DFT results

[LAK on r2SCAN geometries] non-crystalline Ga-Zn oxide of metal composition Ga:Zn = 5:1, Ga atom (neighbours O at 1.83, 1.94, 1.94, 1.95 and 2.07 Å; nearest metal Ga at 3.16 Å; 5.96 Å from the defect) at an O vacancy holding one H (charge 0; as H on metal; the missing O was bonded to 3 Ga; nearest metals Ga at 1.5 Å, Ga at 2.9 Å, Ga at 3.1 Å, Ga at 3.2 Å and Ga at 3.3 Å) (remark: not checked against measurements; a learned potential made the glass; the isotropic part lacks core polarization; this form is never the stable one in HSE06): ⁶⁹Ga isotropic hyperfine coupling constant = 67.8 MHz, ⁶⁹Ga hyperfine tensor principal component with the smallest absolute value = 64.1 MHz, ⁶⁹Ga hyperfine principal value (intermediate in magnitude) = 64.3 MHz, ⁶⁹Ga hyperfine tensor eigenvalue of greatest magnitude = 75.0 MHz
[r²SCAN] non-crystalline In-Ga oxide of metal composition In:Ga = 1:2, Ga atom (neighbours O at 1.80, 1.93 and 1.97 Å; nearest metal Ga at 2.90 Å; 1.71 Å from the defect) with the most spin in its sphere at an O vacancy with one H 2.4 Å away (charge 0; as H on metal; the missing O was bonded to 2 In and 1 Ga; the metals nearest to the vacant site are Ga at 1.7 Å, In at 2.0 Å, In at 2.6 Å, In at 3.1 Å and Ga at 3.5 Å) (remark: not checked against measurements; a learned potential made the glass; this method's Ga and In couplings were 30 to 70% too small in two measured radicals; the isotropic part lacks core polarization; this form is never the stable one in HSE06): ⁶⁹Ga isotropic hyperfine coupling constant = 3290 MHz, ⁶⁹Ga hyperfine tensor principal component with the smallest absolute value = 3214 MHz, ⁶⁹Ga hyperfine principal value (intermediate in magnitude) = 3216 MHz, ⁶⁹Ga hyperfine tensor eigenvalue of greatest magnitude = 3442 MHz
[LAK on r2SCAN geometries] amorphous oxide with a metal composition of In:Ga:Zn = 2:3:1, Ga atom (neighbours O at 1.84, 1.87 and 1.98 Å; nearest metal Zn at 2.62 Å; 2.44 Å from the defect) with the most spin in its sphere at an O vacancy holding one H (charge 0; as H on metal; the missing O was bonded to 3 In; nearest metals In at 2.0 Å, In at 2.1 Å, Ga at 2.4 Å, In at 2.6 Å and Ga at 3.1 Å) (remark: not checked against measurements; a learned potential made the glass; it may ionize in a larger cell; the isotropic part lacks core polarization; this form is never the stable one in HSE06): ⁶⁹Ga isotropic hyperfine coupling constant = 2987 MHz, ⁶⁹Ga hyperfine tensor principal component with the smallest absolute value = 2905 MHz, ⁶⁹Ga hyperfine principal value (intermediate in magnitude) = 2910 MHz, ⁶⁹Ga hyperfine tensor eigenvalue of greatest magnitude = 3147 MHz
[r²SCAN] InGaZnO4 quenched into the amorphous state at 3 K ps⁻¹, Ga atom (neighbours O at 1.80, 1.82 and 1.83 Å; nearest metal Ga at 2.59 Å; 1.74 Å from the defect) at an O vacancy holding one H (charge 0; as H on metal; the missing O was bonded to 3 Ga; nearest metals Ga at 1.7 Å, Ga at 1.9 Å, Ga at 2.2 Å, Ga at 3.0 Å and Zn at 3.4 Å) (remark: not checked against measurements; a learned potential made the glass; this method's Ga and In couplings were 30 to 70% too small in two measured radicals; the isotropic part lacks core polarization; this form is never the stable one in HSE06): ⁶⁹Ga isotropic hyperfine coupling constant = 549 MHz, ⁶⁹Ga hyperfine tensor principal component with the smallest absolute value = 498 MHz, ⁶⁹Ga hyperfine principal value (intermediate in magnitude) = 503 MHz, ⁶⁹Ga hyperfine tensor eigenvalue of greatest magnitude = 646 MHz
[HSE06 on r2SCAN geometries] non-crystalline Ga-Zn oxide of metal composition Ga:Zn = 1:5, Ga atom (neighbours O at 1.86, 1.87 and 1.88 Å; nearest metal Zn at 2.68 Å; 1.86 Å from the defect) with the most spin in its sphere at an O vacancy holding one H (charge 0; as H on metal; the missing O was bonded to 1 Ga and 3 Zn; nearest metals Zn at 1.6 Å, Ga at 1.9 Å, Zn at 2.3 Å, Zn at 2.3 Å and Ga at 3.2 Å) (remark: not checked against measurements; a learned potential made the glass; it may ionize in a larger cell; this method's Ga and In couplings were 30 to 70% too small in two measured radicals; the isotropic part lacks core polarization; this form is never the stable one in HSE06): ⁶⁹Ga isotropic hyperfine coupling constant = 2855 MHz, ⁶⁹Ga hyperfine tensor principal component with the smallest absolute value = 2785 MHz, ⁶⁹Ga hyperfine principal value (intermediate in magnitude) = 2788 MHz, ⁶⁹Ga hyperfine tensor eigenvalue of greatest magnitude = 2992 MHz
[r²SCAN] amorphous oxide with a metal composition of In:Ga:Zn = 1:4:1, Ga atom (neighbours O at 1.83, 1.87, 1.88 and 1.90 Å; nearest metal In at 3.11 Å; 6.9 Å from the defect) at an O vacancy holding one H (charge 0; as H on metal; the missing O was bonded to 1 In and 2 Ga; nearest metals Ga at 1.7 Å, Ga at 2.1 Å, In at 3.0 Å, Ga at 3.2 Å and Ga at 3.3 Å) (remark: not checked against measurements; a learned potential made the glass; it may ionize in a larger cell; this method's Ga and In couplings were 30 to 70% too small in two measured radicals; the isotropic part lacks core polarization; this form is never the stable one in HSE06): ⁶⁹Ga isotropic hyperfine coupling constant = 121 MHz, ⁶⁹Ga hyperfine tensor principal component with the smallest absolute value = 119 MHz, ⁶⁹Ga hyperfine principal value (intermediate in magnitude) = 119 MHz, ⁶⁹Ga hyperfine tensor eigenvalue of greatest magnitude = 126 MHz